Calculated properties

Zr3Zn2Al4 [C2/m, no. 12]; r2SCAN meta-GGA; nearest neighbours (Zn–Al) 2.48 Å; nearest neighbours (Zr–Al) 2.96 Å
Rb2Sr2TeO6 [C2/m, no. 12]; r2SCAN meta-GGA; distance to the next valence band 0.11 eV
YAu3 [P63/mmc, no. 194]; r2SCAN meta-GGA; interband ε2 (0.5 eV) 62; interband ε2 (0.75 eV) 75; interband ε2 (1 eV) 41; interband ε2 (1.25 eV) 30; interband ε2 (1.5 eV) 18; interband ε2 (2 eV) 8.9
Ag6Zn5Sn [P2/m, no. 10]; r2SCAN meta-GGA; states at the Fermi level 0.25 per eV per atom
La2Ni3RuSn4 [P-4m2]; r2SCAN meta-GGA; electrons per atom (filled shells, Ru 4d) 7.5; band centre from the Fermi level (filled shells, Ru 4d) -2.01 eV; electrons per atom (filled shells, Sn 5s) 1.4; band centre from the Fermi level (filled shells, Sn 5s) -7.78 eV; electrons per atom (filled shells, Sn 5p) 2.8; band centre from the Fermi level (filled shells, Sn 5p) -2.97 eV
Ti2Zn2Sn [Cmmm, no. 65]; r2SCAN meta-GGA; quadrupole coupling size (Zn) 10.6 MHz; highest NQR line (Zn) 3.02 MHz; field gradient Vzz (Sn) 12.8 ×10²¹ V/m²; field gradient's asymmetry (Sn) 0.91
Na4UO5 [I4/m, no. 87]; r2SCAN meta-GGA; distance to the next valence band 0.07 eV
La4GaBiN [Cmcm, no. 63]; r2SCAN+rVV10; mean Bader basin volume (La) 25.8 Å³; mean Bader basin volume (Ga) 40.6 Å³; mean Bader basin volume (Bi) 46.5 Å³; mean Bader basin volume (N) 15.3 Å³
RbLiHfO3 [Cmcm, no. 63]; r2SCAN meta-GGA; cohesive energy with spin-orbit coupling 5.64 eV/atom
AgCuBr4 [C2/c, no. 15]; r2SCAN+U+rVV10; largest spin moment within a sphere 0.47 μB
U2Mn3Si5 [P4/mnc]; r2SCAN meta-GGA; states at Fermi level with spin-orbit coupling 0.82 per eV per atom
HfNiRhAl [F-43m, no. 216]; r2SCAN meta-GGA (remark: metallic, and in good metals electrons carry most of the heat); bulk over shear modulus 3.09; longitudinal sound speed 5.08 km/s; transverse sound speed 2.41 km/s; mean sound speed 2.72 km/s; Debye temperature 330 K; minimum lattice thermal conductivity 0.92 W/(m K)